Calculated properties

| Crystal | Symmetry | Functional | Energy of formation [eV/atom] |
|---|---|---|---|
| perovskite Ti₃AlC | - | r²SCAN | -0.67 |
| Ca8Ge15MoO40 | Pm | r2SCANh | -2.29 |
| Co₈OsO₄(SO₄)₇ | Pm | HSE | -1.45 |
| LiInSeS | Pmc2₁ | r²SCAN | -1.09 |
| M-type GdTaO4 | C2/c | r²SCAN | -3.51 |
| BiGaCl₄ | P4̄ | r²SCAN | -1.12 |
| TiGe₇Si₈S₃₂ | P4̄ | r2SCANh | -0.64 |
| pyrite-type SnN₂ | - | r2SCAN+rVV10 | 0.24 |